Simulation summary

Within transition-state theory on ωB97M-V//r²SCAN+rVV10, the reaction [C2H3O2]* + HfCp2Me2 → Me* + [C2H3O2]Hf(C5H5)2Me (HfCp2Me2 = bis(cyclopentadienyl)dimethylhafnium) at a full inhibitor layer of acetic acid (bound by AcOH + OH* → C2H3O2* + H2O; 3.4 per nm²) on amorphous SiO₂ with 4.1 OH/nm² (surface cell area 1.45 nm², p = 10 Pa) (remark: not checked against measurements; a higher saddle may lie on the way; an unconfirmed saddle; one patch of a glass that a learned potential made; the slab has a lower form; with estimated vibrations) is found to have an Arrhenius activation energy at 250 °C, relative to the adsorbed state of 1.20 eV, a log10 of the rate constant from the adsorbed state in s⁻¹ at 250 °C of 0.4, a log10 of the reverse rate constant in s⁻¹ at 250 °C of -6.5 and a log10 of the reaction probability per impingement at T = 250 °C of -9.8.

Within transition-state theory on optB88-vdW//r²SCAN+rVV10, the reaction Hf(NMe2)4 → C8H23HfN4* + H* (by C-H scission; Hf(NMe2)4 = tetrakis(dimethylamido)hafnium) at a full inhibitor layer of acetic acid (bound by AcOH → C2H3O2* + ½ H2; 7.4 per nm²) on clean (110) surface of tungsten (surface cell area 1.48 nm², p = 10 Pa) (remark: not checked against measurements; the inhibitors move aside, over an unknown barrier; with estimated vibrations) is found to have an Arrhenius activation energy at 250 °C, relative to the adsorbed state of 2.67 eV, a log10 of the rate constant from the adsorbed state in s⁻¹ at 250 °C of -17.2, a log10 of the reverse rate constant in s⁻¹ at 250 °C of 1.1 and a log10 of the reaction probability per impingement at T = 250 °C of -29.9.

The reaction N-H* + Ru(EtCp)(dmpd) → N-Ru(EtCp)* + Hdmpd (Ru(EtCp)(dmpd) = (2,4-dimethylpentadienyl)(ethylcyclopentadienyl)ruthenium) on amorphous Si₃N₄ with 4.3 NH₂ and 4.3 NH per 100 Å² of surface (surface cell area 1.16 nm², p = 10 Pa) was studied in transition-state theory on optB88-vdW//r²SCAN+rVV10 (remark: r2SCAN+rVV10 missed its lab check on sticking probabilities; crowded by its periodic images; its edge-sharing tetrahedra may be unusually reactive; one patch of a glass that a learned potential made; the saddle may be that of another motion; the slab has a lower form), where its Arrhenius activation energy at 250 °C, relative to the adsorbed state equals 1.16 eV, its log10 of the rate constant from the adsorbed state in s⁻¹ at 250 °C equals 2.4, its log10 of the reverse rate constant in s⁻¹ at 250 °C equals 9.3 and its log₁₀ of the forward reaction rate per surface site (s⁻¹) at 250 °C, back reaction ignored equals -1.9.

The reaction O-H* + BuCCH → O-(BuCCH·H)* (BuCCH = 1-hexyne) on amorphous Al₂O₃ with 7.2 OH/nm² (surface cell area 1.11 nm², p = 10 Pa) was studied in transition-state theory on rev-vdW-DF2//r²SCAN+rVV10 (remark: this method missed its lab check on sticking probabilities; includes a surface proton's move; one patch of a glass that a learned potential made; other bonds change too; the slab has a lower form), where its Arrhenius activation energy at 250 °C, relative to the adsorbed state equals 1.24 eV, its log10 of the rate constant from the adsorbed state in s⁻¹ at 250 °C equals -1.1, its log10 of the reverse rate constant in s⁻¹ at 250 °C equals 1.8 and its log₁₀ of the forward reaction rate per surface site (s⁻¹) at 250 °C, back reaction ignored equals -7.7.

Within transition-state theory on optB88-vdW//r²SCAN+rVV10, the reaction [C2H3O2]* + HfCp2Cl2 → Cl* + [C2H3O2]Hf(C5H5)2Cl* (HfCp2Cl2 = dichlorobis(cyclopentadienyl)hafnium) at a full inhibitor layer of acetic acid (bound by AcOH → C2H3O2* + ½ H2; 7.6 per nm²) on bare Ru(0001) (1.57 nm² cell, gas at 10 Pa) (remark: not checked against measurements; from a constrained structure, not a true saddle; with estimated vibrations) is found to have an Arrhenius activation energy at 250 °C, relative to the adsorbed state of 3.90 eV, a log10 of the rate constant from the adsorbed state in s⁻¹ at 250 °C of -25.9 and a log10 of the reaction probability per impingement at T = 250 °C of -38.9.

Within transition-state theory on optB88-vdW//r²SCAN+rVV10, the reaction O-H* + Hf(NMe2)4 → O-Hf(NMe2)3* + HNMe2 (Hf(NMe2)4 = tetrakis(dimethylamido)hafnium) at a full inhibitor layer of (diethylamino)trimethylsilane (bound by SiMe3(NEt2) + H* → SiC3H9* + C4H11N; 2.5 per nm²), less one molecule per cell, on amorphous HfO₂ with 6.7 OH/nm² (surface cell area 1.19 nm², p = 10 Pa) (remark: not checked against measurements; from a constrained structure, not a true saddle; one patch of a glass that a learned potential made; the top may be a constrained point on the way into the layer; with estimated vibrations) is found to have an Arrhenius activation energy at 250 °C, relative to the adsorbed state of 0.35 eV, a log10 of the rate constant from the adsorbed state in s⁻¹ at 250 °C of 8.7, a log10 of the reverse rate constant in s⁻¹ at 250 °C of 12.7 and a log10 of the reaction probability per impingement at T = 250 °C of -0.1.

The reaction Ru(EtCp)2 → C14H17Ru* + H* (by C-H scission, on the surface's metal atoms; Ru(EtCp)2 = bis(ethylcyclopentadienyl)ruthenium) at a full inhibitor layer of butanethiol (bound by BuSH → C4H9S* + ½ H2; 5.6 per nm²), less one molecule per cell, on clean (100) surface of TiN (surface cell area 1.78 nm², p = 10 Pa) was studied in transition-state theory on optB88-vdW//r²SCAN+rVV10 (remark: not checked against measurements; from a constrained structure, not a true saddle; the inhibitors move aside, over an unknown barrier; the reference layer relaxed to a lower form; with estimated vibrations), where its Arrhenius activation energy at 250 °C, relative to the adsorbed state equals 2.78 eV, its log10 of the rate constant from the adsorbed state in s⁻¹ at 250 °C equals -13.3 and its log10 of the reaction probability per impingement at T = 250 °C equals -24.6.